First-principles data

SiO₂ film on the Si(001) substrate, Si atom (bonded to 1 H at 1.45 Å and 3 O at 1.62 to 1.65 Å; bonded to the added H; 1.9 Å into the amorphous SiO2 from the interface) at a regular Si-Si bond with added 2 H (charge 0; 1.2 Å into the amorphous SiO2 from the interface) in a stack by PBEsol ΔSCF on HSE06 geometries (remark: atoms' shifts narrowly missed their lab check; one small model of the interface; the frozen core made Si's shifts 12% too large in test molecules) → change in the same atom's Si 2p binding energy on introducing the defect 0.35 eV, initial-state term of ΔEB(Si 2p) relative to the same atom in the defect-free model -0.26 eV, Si 2p ΔBE, final-state part (with defect minus without, same atom) 0.61 eV
SiCl₄ + GeH₃ → SiCl₃ + GeH₃Cl (abstraction, gas phase) by ωB97X-D3(BJ) → length of the new germanium–chlorine bond in the second reaction product 2.15 angstrom, BO_Mayer(Ge–Cl) of the new bond in product 2 1.01, q_Hirshfeld(Ge) in product 2 0.33 e
near-interface Ga vacancy in a pseudomorphic Al₀.₅Ga₀.₅N/GaN(0001) heterostructure, Al₀.₅Ga₀.₅N side of interface 2, which is the N-polar (000-1) face of GaN, 6.0 Å in, 4 N nearest neighbours by HSE06 (remark: one site in one model; the defect moves or rebonds away from this site; a broken-symmetry spin state; this method missed its lab check) → effective electron correlation energy, U_eff, of the defect in charge state +1 0.30 eV
GaP (gallium phosphide), Cr_Ga defect, charge -2, spin 5/2, about Td symmetry, nucleus: Cr with 4 P at 2.40 Å, part of the defect and with the most spin by HSE06 (remark: transition-metal guests' couplings missed their lab check; the orbital term is left out, and may be large) → ⁵³Cr principal hyperfine coupling constant (smallest in magnitude) 15.0 MHz, ⁵³Cr A-tensor principal component of second-largest magnitude 15.0 MHz, ⁵³Cr hyperfine tensor eigenvalue with the largest absolute value 15.0 MHz, core spin-polarisation contribution to the ⁵³Cr Fermi contact term 43.4 MHz
amorphous In-Ga oxide (In:Ga = 2:1), Ga atom (neighbours O at 1.84, 1.87, 1.89, 1.99 and 2.16 Å; nearest metal Ga at 2.86 Å), defect-free, quenched sample 6 by HSE06 ΔSCF on r²SCAN geometries (remark: not checked against measurements; a learned potential made the glass) → Ga 2p XPS binding energy shift vs. the mean over Ga atoms in the defect-free film 0.05 eV
transition state for the gas-phase ligand-exchange reaction WO(CH₃)₃Cl + Al(CH₃)₃ → WO(CH₃)₄ + Al(CH₃)₂Cl, via the spin-singlet route by ωB97X-D3(BJ) → imaginary frequency magnitude 64 cm-1, additional inter-reactant O–Al bond distance 1.76 angstrom, MBO of the extra O–Al bond between the two reactants 0.89, Hirshfeld group charge Q of the atoms originating from the first reactant -0.16 e
romarchite (tin monoxide), Hᵢ-N_O pair, charge 0, C1 but nearly Cs symmetry, local vibrational mode: the highest of 4, mainly a stretch of N-H by r²SCAN → 1D anharmonic fundamental frequency along this mode 3109 cm-1, anharmonic v = 0 → 2 transition wavenumber 6017 cm-1, anharmonically corrected fundamental band position after H-to-D exchange 2309 cm-1, anharmonic isotopic frequency ratio ν_H/νD 1.346, anharmonic frequency shift relative to the harmonic value -5.7 %
a shorted capacitor of polar (Pca21) Hf0.5Zr0.5O2 (001) between W(110) electrodes, 8 cation planes thick, ordered alloy, bcc W strained to fit the film, abrupt single-domain model, polarization counted from cubic fluorite, with 1/2 O removed for each outermost cation at its top interface, at the top electrode by r²SCAN+rVV10 (remark: this method missed its lab check; includes any change in the interface's bonding) → change in electron Schottky barrier height on polarization reversal (P away from minus toward the electrode) 0.39 eV, effective charge-screening length l_eff 0.032 angstrom
one Mg atom replacing an Si atom in the topmost plane of the tetragonal MoSi₂(110) surface terminated by both Mo and Si by BEEF-vdW on rescaled rev-vdW-DF2 geometries (remark: the same calculation in rev-vdW-DF2 missed its lab check on pure metals) → Mg_Si defect formation energy with chemical potentials from solid Mg and solid Si 0.16 eV, energy change on moving the impurity to this site from an equivalent site 4.5 Å below the surface -1.37 eV
Ir (iridium) in Fm-3m, cubic, randomly distributed substitutional As on Ir sites, concentration of 12.0 per 100 host sites, no thermal vibrations, isotropic average by PBEsol + Kubo-Greenwood (remark: spin-orbit coupling, which is left out, would probably raise it) → ρ0 52.3 micro-ohm cm, residual electrical resistivity normalized by defect concentration 4.4 μΩ cm per % of sites
AlN (aluminum nitride), Sc_Al-Be_Al pair, charge 0, spin 1/2, about C1 symmetry, nucleus: Al with 4 N at 1.87 to 1.90 Å, 1.88 Å from the atom with the most spin, the higher in isotropic coupling's size of 2 such by PBEsol on HSE06 geometries (remark: the isotropic part lacks core polarization) → isotropic hyperfine parameter a for ²⁷Al -21.9 MHz, b(²⁷Al) = (A∥ − A_iso)/2 0.76 MHz
reaction Al(acac)(CH₃)* → Al(acac)* + CH₃* on Rh(100), acac: acetylacetonate by rev-vdW-DF2 (remark: this method puts whole depositions too far uphill) → reaction energy for separately adsorbed reactants and products 0.27 eV